1. hexagonal FeBeB (P6̄2m): r2SCAN volume per atom 8 Å^3/atom
2. Cs2K3AgAs2 (R-3m): a fit to the RPA's screening (on r2SCAN's bands) inverse screening length 1.11 Å⁻¹